Computed values

Compound, Case, Method, Remark, Result
H abstraction from Ru(acac)3* by the Ru(10-11) surface to form Ru(CH3C(O)CHC(CH2)O)(acac)2* and H*, acac: acetylacetonate, optB88-vdW//rev-vdW-DF2, "the same calculation in rev-vdW-DF2 missed its lab check; close to its periodic image, so may depend on the cell's size; the barrier may be far too high, as the path may not begin at the reactant's lowest pose", activation barrier relative to the adsorbed reactant 0.45 eV
the reaction CHCHCHCHC* → CHCHCHC* + CH* on Si-terminated C54-TiSi2(111), -, r2SCAN+rVV10//rev-vdW-DF2, the same calculation in rev-vdW-DF2 missed its lab check; the surface itself rearranges, activation barrier relative to the adsorbed reactant 1.30 eV
the reaction cyclo[C(CCH)CHCH(O)CHCHCH]* → cyclo[C(CC)CHCH(O)CHCHCH]* + H* on Mo(111), -, r2SCAN+rVV10//rev-vdW-DF2, the same calculation in rev-vdW-DF2 missed its lab check, activation barrier relative to the adsorbed reactant 0.29 eV
the reaction cyclo[CCCH2CH2CHCHCHCH2]* → cyclo[CCCH2CH2CCHCHCH2]* + H* on Rh(211), -, RPBE//rev-vdW-DF2, -, activation barrier relative to the adsorbed reactant 1.23 eV
surface decomposition of SiH2F2* to SiH2F* + F* on the Si termination of tetragonal-phase MoSi2(112), -, optB88-vdW//rev-vdW-DF2, the same calculation in rev-vdW-DF2 missed its lab check, activation barrier relative to the adsorbed reactant 0.81 eV; ETS − E(gas-phase reactant) 0.51 eV
"loss of one H atom from adsorbed CH3CH(CH3)OH to the Ir(111) surface, leaving CH3C(CH3)OH* and H*", -, optB88-vdW//rev-vdW-DF2, the same calculation in rev-vdW-DF2 missed its lab check, activation barrier relative to the adsorbed reactant 0.86 eV; ETS − E(gas-phase reactant) -0.05 eV
the reaction SiH3Br* → SiH2Br* + H* on Si-terminated TaSi2(10-12), -, rev-vdW-DF2, this method missed its lab check; it probably has a faster way to split, activation barrier relative to the adsorbed reactant 0.52 eV; ETS − E(gas-phase reactant) 0.17 eV